Relaxed structures from a DFT study of interstitial Ga at the Lomer edge dislocation in Si (Fd-3m)

They can include metastable forms and reference structures, such as a clean host or a free molecule. Learned potentials proposed many of the starting structures, and made any amorphous part.

The defect in the dipole's cell (GaSi560, net moment 1 μB), relaxed in r2SCAN:
561
Lattice="19.118 -19.3038 -1.9265 19.1181 19.3038 1.9234 0 0 15.3992" pbc="T T T"
Si 19.232 -17.235 -0.003
Si 21.241 -15.855 -0.003
Si 17.44 -15.804 -0.003
Si 15.892 -11.682 -0.003
Si 19.635 -11.728 -0.003
Si 23.467 -11.729 -0.004
Si 12.124 -11.568 -0.002
Si 25.441 -10.365 -0.006
Si 14.045 -10.3 -0.003
Si 17.779 -10.32 -0.003
Si 21.551 -10.338 -0.005
Si 8.272 -6.48 -0.002
Si 12.106 -6.478 -0.003
Si 15.808 -6.317 -0.004
Si 19.499 -6.2 -0.007
Si 23.348 -6.182 -0.015
Si 27.278 -6.067 -0.031
Si 31.244 -5.995 0.019
Si 10.188 -5.241 -0.003
Si 6.493 -5.027 -0.002
Si 13.884 -5.027 -0.003
Si 17.551 -4.816 -0.004
Si 21.352 -4.809 -0.006
Si 25.216 -4.75 -0.011
Si 33.348 -4.729 -0.004
Si 29.201 -4.606 -0.027
Si 9.005 -1.246 -0.003
Si 11.383 -1.246 -0.002
Si 5.433 -0.762 -0.003
Si 14.958 -0.761 -0.004
Si 1.584 -0.7 -0.005
Si 18.818 -0.705 -0.005
Si 22.675 -0.665 -0.008
Si 35.974 -0.651 -0.012
Si 26.594 -0.568 0.004
Si 18.899 -18.578 1.925
Si 17.607 -14.459 1.926
Si 21.409 -14.487 1.923
Si 19.551 -13.089 1.923
Si 23.403 -13.128 1.922
Si 15.831 -12.993 1.924
Si 10.191 -9.021 1.923
Si 14.041 -9.016 1.923
Si 17.772 -8.986 1.923
Si 21.538 -8.952 1.922
Si 25.431 -8.933 1.921
Si 29.299 -8.911 1.922
Si 8.261 -7.754 1.923
Si 12.119 -7.752 1.923
Si 15.882 -7.627 1.923
Si 19.611 -7.561 1.922
Si 23.449 -7.567 1.921
Si 27.349 -7.481 1.921
Si 10.19 -3.997 1.923
Si 6.596 -3.729 1.924
Si 13.785 -3.728 1.923
Si 17.334 -3.464 1.922
Si 21.098 -3.449 1.922
Si 24.893 -3.389 1.921
Si 33.673 -3.373 1.922
Si 28.689 -3.331 1.921
Si 8.509 -2.478 1.923
Si 11.872 -2.479 1.923
Si 5.015 -2.095 1.924
Si 15.366 -2.095 1.922
Si 19.124 -2.051 1.923
Si 22.897 -2.025 1.922
Si 26.711 -1.977 1.923
Si 35.698 -2.012 1.921
Si 32.281 -1.545 1.924
Ga 29.931 -1.289 1.921
Si 7.951 1.902 1.923
Si 12.443 1.902 1.923
Si 3.961 2.031 1.923
Si 16.438 2.028 1.923
Si 20.293 2.059 1.922
Si 24.092 2.095 1.922
Si 34.591 2.15 1.92
Si 27.652 2.437 1.922
Si 31.02 2.47 1.922
Si 10.196 3.121 1.923
Si 6.059 3.353 1.923
Si 14.335 3.352 1.923
Si 18.279 3.443 1.923
Si 22.109 3.46 1.923
Si 25.721 3.688 1.922
Si 32.942 3.721 1.921
Si 29.323 3.975 1.922
Si 8.256 7.495 1.923
Si 12.127 7.499 1.924
Si 16.032 7.581 1.924
Si 19.877 7.563 1.923
Si 23.617 7.61 1.922
Si 27.382 7.732 1.922
Si 10.189 8.942 1.923
Si 14.053 8.951 1.924
Si 17.955 8.96 1.924
Si 21.728 8.976 1.922
Si 25.459 8.998 1.922
Si 29.311 9.001 1.921
Si 23.686 12.986 1.921
Si 16.12 13.143 1.922
Si 19.987 13.106 1.921
Si 18.132 14.505 1.925
Si 21.94 14.487 1.923
Si 21.24 -15.857 3.849
Si 15.892 -11.681 3.849
Si 19.634 -11.728 3.85
Si 23.467 -11.728 3.848
Si 12.123 -11.567 3.847
Si 25.441 -10.364 3.849
Si 14.044 -10.3 3.848
Si 17.779 -10.319 3.849
Si 21.55 -10.338 3.848
Si 8.272 -6.48 3.849
Si 12.105 -6.479 3.849
Si 15.807 -6.317 3.85
Si 31.247 -5.995 3.825
Si 10.188 -5.241 3.849
Si 6.493 -5.028 3.849
Si 13.884 -5.027 3.849
Si 17.551 -4.816 3.848
Si 21.352 -4.808 3.849
Si 33.35 -4.728 3.849
Si 9.004 -1.246 3.849
Si 11.383 -1.245 3.849
Si 14.958 -0.761 3.849
Si 26.593 -0.568 3.842
Si 7.559 0.551 3.849
Si 12.831 0.551 3.849
Si 16.763 0.675 3.849
Si 28.136 1.169 3.829
Si 30.535 1.201 3.82
Si 10.195 4.583 3.848
Si 6.179 4.75 3.849
Si 14.212 4.75 3.849
Si 18.104 4.814 3.848
Si 21.923 4.815 3.848
Si 25.617 5 3.842
Si 33.024 5.019 3.848
Si 29.316 5.221 3.846
Si 8.235 6.048 3.848
Si 12.153 6.05 3.848
Si 16.104 6.178 3.848
Si 19.973 6.196 3.848
Si 23.688 6.293 3.845
Si 27.395 6.456 3.846
Si 31.234 6.461 3.846
Si 21.728 10.313 3.847
Si 25.458 10.284 3.847
Si 14.052 10.388 3.848
Si 17.957 10.352 3.848
Si 16.041 11.743 3.848
Si 19.885 11.74 3.848
Si 23.617 11.674 3.847
Si 12.119 11.838 3.848
Si 22.161 15.841 3.848
Si 18.39 15.872 3.848
Si 20.376 17.263 3.848
Si 19.23 -17.235 3.853
Si 17.456 -15.784 3.873
Si 19.499 -6.2 3.851
Si 23.349 -6.18 3.857
Si 27.28 -6.065 3.872
Si 25.217 -4.749 3.854
Si 29.205 -4.604 3.87
Si 5.433 -0.762 3.85
Si 1.583 -0.699 3.853
Si 18.818 -0.705 3.85
Si 22.674 -0.666 3.852
Si 35.974 -0.651 3.854
Si 32.225 -0.391 3.937
Si 3.634 0.678 3.851
Si 20.626 0.717 3.85
Si 24.491 0.762 3.851
Si 34.261 0.887 3.913
Si 29.299 -3.084 5.748
Si 31.626 -1.862 5.746
Si 18.87 -18.584 5.772
Si 21.408 -14.487 5.774
Si 17.613 -14.449 5.792
Si 19.556 -13.082 5.782
Si 23.404 -13.128 5.774
Si 15.828 -12.994 5.773
Si 10.189 -9.023 5.774
Si 14.039 -9.017 5.774
Si 17.77 -8.987 5.775
Si 21.537 -8.953 5.776
Si 25.425 -8.944 5.783
Si 29.302 -8.908 5.769
Si 8.261 -7.755 5.774
Si 12.117 -7.753 5.774
Si 15.88 -7.628 5.775
Si 19.61 -7.564 5.775
Si 23.447 -7.573 5.779
Si 27.339 -7.498 5.787
Si 10.192 -3.995 5.773
Si 6.587 -3.727 5.774
Si 13.797 -3.725 5.774
Si 17.371 -3.459 5.773
Si 21.189 -3.436 5.773
Si 25.129 -3.342 5.772
Si 33.495 -3.33 5.77
Si 8.505 -2.478 5.773
Si 11.879 -2.479 5.774
Si 4.998 -2.097 5.774
Si 15.387 -2.095 5.773
Si 19.176 -2.05 5.773
Si 23.027 -2.018 5.774
Si 35.602 -2.007 5.771
Si 27.024 -1.896 5.77
Si 7.95 1.902 5.774
Si 12.442 1.902 5.774
Si 3.961 2.03 5.776
Si 16.437 2.028 5.774
Si 20.291 2.06 5.775
Si 24.088 2.096 5.775
Si 34.614 2.178 5.827
Si 27.633 2.431 5.756
Si 31.016 2.452 5.763
Si 10.196 3.121 5.774
Si 6.059 3.353 5.774
Si 14.335 3.352 5.774
Si 18.278 3.444 5.774
Si 22.106 3.461 5.774
Si 25.713 3.693 5.764
Si 32.934 3.715 5.772
Si 29.317 3.958 5.76
Si 8.256 7.495 5.774
Si 12.127 7.499 5.773
Si 16.032 7.581 5.773
Si 19.877 7.563 5.772
Si 23.617 7.609 5.769
Si 27.381 7.732 5.771
Si 10.189 8.942 5.773
Si 14.053 8.951 5.772
Si 17.955 8.961 5.773
Si 21.729 8.975 5.771
Si 25.459 8.998 5.772
Si 29.31 9.002 5.771
Si 23.686 12.985 5.773
Si 16.12 13.143 5.775
Si 19.987 13.105 5.775
Si 18.132 14.504 5.771
Si 21.941 14.486 5.773
Si 19.215 -17.242 7.696
Si 21.229 -15.861 7.696
Si 17.411 -15.828 7.696
Si 15.887 -11.682 7.698
Si 19.641 -11.717 7.699
Si 23.468 -11.73 7.701
Si 12.116 -11.572 7.698
Si 25.442 -10.368 7.705
Si 14.038 -10.303 7.698
Si 17.777 -10.321 7.699
Si 21.556 -10.333 7.7
Si 8.273 -6.479 7.699
Si 12.109 -6.477 7.698
Si 15.816 -6.313 7.698
Si 19.517 -6.194 7.698
Si 23.382 -6.164 7.697
Si 27.343 -6.02 7.692
Si 31.274 -6.013 7.691
Si 10.19 -5.241 7.698
Si 6.492 -5.028 7.699
Si 13.89 -5.026 7.698
Si 17.565 -4.816 7.697
Si 21.379 -4.805 7.697
Si 25.272 -4.736 7.696
Si 33.347 -4.729 7.694
Si 29.313 -4.547 7.686
Si 9.003 -1.245 7.698
Si 11.383 -1.245 7.699
Si 5.422 -0.764 7.699
Si 14.966 -0.762 7.698
Si 1.558 -0.704 7.699
Si 18.833 -0.707 7.698
Si 22.704 -0.666 7.699
Si 35.927 -0.658 7.698
Si 26.651 -0.548 7.698
Si 31.989 -0.534 7.693
Si 7.553 0.549 7.698
Si 12.834 0.55 7.698
Si 3.619 0.674 7.699
Si 16.771 0.673 7.698
Si 20.642 0.714 7.698
Si 24.517 0.762 7.698
Si 34.129 0.785 7.698
Si 28.128 1.226 7.697
Si 30.512 1.236 7.696
Si 10.195 4.584 7.699
Si 6.179 4.751 7.699
Si 14.212 4.751 7.699
Si 18.103 4.815 7.698
Si 21.922 4.816 7.698
Si 25.614 5.001 7.69
Si 33.017 5.02 7.695
Si 29.313 5.212 7.687
Si 8.236 6.049 7.699
Si 12.154 6.051 7.698
Si 16.103 6.179 7.698
Si 19.972 6.197 7.698
Si 23.686 6.295 7.694
Si 27.395 6.452 7.693
Si 31.228 6.46 7.694
Si 17.958 10.35 7.699
Si 21.729 10.311 7.698
Si 25.459 10.281 7.698
Si 14.049 10.394 7.692
Si 16.043 11.741 7.698
Si 19.887 11.737 7.698
Si 23.618 11.672 7.698
Si 12.118 11.854 7.685
Si 22.132 15.843 7.698
Si 18.315 15.872 7.698
Si 20.33 17.257 7.697
Si 18.87 -18.584 9.621
Si 17.611 -14.451 9.601
Si 21.405 -14.491 9.619
Si 19.553 -13.086 9.611
Si 23.399 -13.135 9.62
Si 15.826 -12.996 9.621
Si 10.191 -9.022 9.623
Si 14.041 -9.016 9.622
Si 17.775 -8.984 9.622
Si 21.548 -8.945 9.623
Si 25.446 -8.922 9.621
Si 29.311 -8.906 9.621
Si 8.261 -7.755 9.623
Si 12.119 -7.752 9.623
Si 15.884 -7.627 9.622
Si 19.617 -7.561 9.622
Si 23.463 -7.561 9.622
Si 27.373 -7.463 9.621
Si 10.192 -3.994 9.623
Si 6.585 -3.726 9.623
Si 13.799 -3.724 9.623
Si 17.376 -3.459 9.622
Si 21.2 -3.435 9.622
Si 25.149 -3.34 9.621
Si 33.476 -3.335 9.622
Si 29.312 -3.095 9.622
Si 8.504 -2.478 9.623
Si 11.879 -2.479 9.623
Si 4.994 -2.098 9.623
Si 15.391 -2.096 9.622
Si 19.184 -2.051 9.622
Si 23.041 -2.02 9.622
Si 35.585 -2.014 9.621
Si 27.046 -1.896 9.622
Si 31.585 -1.885 9.622
Si 7.947 1.901 9.623
Si 12.444 1.901 9.623
Si 3.952 2.027 9.623
Si 16.44 2.027 9.622
Si 20.296 2.058 9.622
Si 24.096 2.095 9.622
Si 34.543 2.113 9.62
Si 27.628 2.461 9.621
Si 31.009 2.469 9.621
Si 10.195 3.121 9.623
Si 6.054 3.35 9.623
Si 14.336 3.351 9.623
Si 18.28 3.444 9.623
Si 22.11 3.459 9.622
Si 25.705 3.706 9.621
Si 32.928 3.719 9.621
Si 29.315 3.978 9.622
Si 8.259 7.497 9.624
Si 12.128 7.5 9.622
Si 16.03 7.584 9.621
Si 19.877 7.564 9.623
Si 23.618 7.606 9.622
Si 27.383 7.724 9.622
Si 10.193 8.946 9.622
Si 14.052 8.956 9.62
Si 17.956 8.961 9.623
Si 21.73 8.974 9.622
Si 25.461 8.993 9.622
Si 29.307 9 9.622
Si 23.685 12.987 9.622
Si 16.119 13.144 9.622
Si 19.985 13.106 9.623
Si 18.125 14.5 9.622
Si 21.936 14.485 9.622
Si 19.229 -17.236 11.542
Si 21.239 -15.859 11.544
Si 17.456 -15.784 11.521
Si 15.891 -11.683 11.545
Si 19.632 -11.731 11.541
Si 23.466 -11.732 11.54
Si 12.123 -11.567 11.548
Si 25.44 -10.371 11.536
Si 14.044 -10.301 11.546
Si 17.778 -10.321 11.544
Si 21.549 -10.342 11.541
Si 8.273 -6.479 11.548
Si 12.109 -6.477 11.547
Si 15.816 -6.314 11.546
Si 19.516 -6.195 11.546
Si 23.383 -6.163 11.546
Si 10.19 -5.241 11.547
Si 6.492 -5.028 11.548
Si 13.89 -5.026 11.547
Si 17.564 -4.816 11.546
Si 21.379 -4.806 11.546
Si 25.272 -4.736 11.547
Si 33.346 -4.729 11.55
Si 9.003 -1.245 11.547
Si 11.383 -1.245 11.548
Si 5.421 -0.764 11.547
Si 14.966 -0.762 11.546
Si 1.558 -0.704 11.547
Si 18.833 -0.707 11.546
Si 22.705 -0.666 11.545
Si 35.927 -0.658 11.543
Si 26.651 -0.548 11.547
Si 7.553 0.55 11.547
Si 12.834 0.55 11.547
Si 3.619 0.674 11.548
Si 16.771 0.673 11.546
Si 20.642 0.714 11.546
Si 24.517 0.763 11.547
Si 34.129 0.785 11.542
Si 28.128 1.226 11.545
Si 30.512 1.236 11.547
Si 10.196 4.584 11.547
Si 6.179 4.749 11.546
Si 14.212 4.751 11.547
Si 18.102 4.817 11.547
Si 21.921 4.815 11.546
Si 33.016 5.019 11.547
Si 8.237 6.048 11.547
Si 12.154 6.051 11.547
Si 16.102 6.181 11.547
Si 19.972 6.197 11.547
Si 23.686 6.294 11.549
Si 31.227 6.459 11.549
Si 21.729 10.311 11.547
Si 25.459 10.281 11.546
Si 14.055 10.389 11.548
Si 17.958 10.352 11.548
Si 16.042 11.744 11.548
Si 19.887 11.738 11.547
Si 23.618 11.672 11.546
Si 12.129 11.844 11.548
Si 22.126 15.843 11.547
Si 18.305 15.871 11.547
Si 20.322 17.255 11.547
Si 27.342 -6.02 11.551
Si 31.274 -6.013 11.552
Si 29.313 -4.547 11.557
Si 31.989 -0.535 11.551
Si 25.613 5 11.552
Si 29.313 5.21 11.557
Si 27.394 6.451 11.551
Si 34.615 2.178 13.412
Si 18.899 -18.579 13.47
Si 17.608 -14.459 13.467
Si 21.409 -14.488 13.469
Si 19.551 -13.089 13.469
Si 23.404 -13.128 13.469
Si 15.831 -12.993 13.47
Si 10.191 -9.022 13.472
Si 14.041 -9.017 13.471
Si 17.77 -8.988 13.469
Si 21.535 -8.957 13.465
Si 25.424 -8.946 13.458
Si 29.301 -8.909 13.473
Si 8.261 -7.755 13.472
Si 12.119 -7.753 13.471
Si 15.881 -7.628 13.47
Si 19.61 -7.565 13.468
Si 23.446 -7.576 13.461
Si 27.337 -7.501 13.454
Si 10.191 -3.994 13.472
Si 6.587 -3.726 13.472
Si 13.797 -3.725 13.471
Si 17.371 -3.459 13.47
Si 21.189 -3.436 13.47
Si 25.129 -3.342 13.471
Si 33.494 -3.33 13.475
Si 29.299 -3.084 13.497
Si 8.505 -2.478 13.472
Si 11.879 -2.479 13.472
Si 4.998 -2.097 13.473
Si 15.388 -2.095 13.471
Si 19.176 -2.05 13.471
Si 23.027 -2.018 13.469
Si 35.602 -2.008 13.471
Si 27.024 -1.895 13.474
Si 31.627 -1.861 13.501
Si 7.95 1.901 13.471
Si 12.443 1.902 13.471
Si 3.961 2.03 13.47
Si 16.437 2.029 13.471
Si 20.291 2.06 13.469
Si 24.088 2.096 13.47
Si 27.632 2.43 13.487
Si 31.016 2.45 13.481
Si 10.197 3.121 13.471
Si 6.059 3.352 13.471
Si 14.335 3.352 13.472
Si 18.277 3.445 13.471
Si 22.106 3.461 13.471
Si 25.712 3.693 13.479
Si 32.934 3.714 13.47
Si 29.317 3.957 13.485
Si 8.258 7.496 13.471
Si 12.128 7.5 13.473
Si 16.031 7.584 13.474
Si 19.877 7.563 13.472
Si 23.617 7.609 13.473
Si 27.381 7.732 13.472
Si 10.193 8.945 13.473
Si 14.052 8.956 13.476
Si 17.956 8.96 13.473
Si 21.729 8.975 13.472
Si 25.459 8.998 13.471
Si 29.309 9.001 13.471
Si 23.685 12.986 13.471
Si 16.118 13.145 13.474
Si 19.984 13.106 13.472
Si 18.124 14.5 13.473
Si 21.936 14.485 13.472
Si 32.227 -0.39 15.309
Si 34.263 0.888 15.326
Si 7.56 0.551 15.397
Si 12.831 0.551 15.396
Si 3.634 0.678 15.396
Si 16.763 0.675 15.395
Si 20.626 0.717 15.393
Si 24.491 0.763 15.393
Si 28.136 1.17 15.415
Si 30.534 1.199 15.426
Si 10.196 4.584 15.397
Si 6.179 4.75 15.396
Si 14.212 4.75 15.397
Si 18.103 4.814 15.397
Si 21.923 4.815 15.397
Si 25.617 5 15.4
Si 33.024 5.019 15.393
Si 29.316 5.221 15.397
Si 8.236 6.048 15.396
Si 12.154 6.05 15.397
Si 16.104 6.178 15.398
Si 19.972 6.197 15.397
Si 23.688 6.293 15.399
Si 27.395 6.456 15.397
Si 31.234 6.461 15.395
Si 17.958 10.35 15.397
Si 21.728 10.312 15.396
Si 25.458 10.283 15.396
Si 14.049 10.394 15.404
Si 16.043 11.741 15.398
Si 19.886 11.738 15.396
Si 23.617 11.673 15.396
Si 12.117 11.853 15.411
Si 22.132 15.843 15.396
Si 18.315 15.872 15.397
Si 20.33 17.257 15.397
